According to HSE06-D3(BJ)//r2SCAN+rVV10, the reaction Hf(NMe2)* + 3 F* → Hf vacancy + HfF3(NMe2)(g) at a top Hf atom (originally bonded to 5 F and 1 O) on amorphous HfO2 with 6.7×10¹⁴ F atoms/cm² (1.19 nm² cell) (remark: not checked against measurements; one patch of a glass that a learned potential made; the surface is metastable, as it has a lower form) has a desorption energy of the etch product of 4.37 eV.